Computed values

HISS run on O vacancy with added Se near the amorphous SiO2/amorphous InGaZnO4 interface, 1.3 Å into the amorphous InGaZnO4 from interface 1 (remark: one site in one model; the passivant doesn't stay bonded at the defect; includes a wider rearrangement of the stack; an unsure charge correction; the same calculation in HSE06 missed its lab check) finished: transition level above valence band of amorphous InGaZnO4 (+6/+4) = 1.81 eV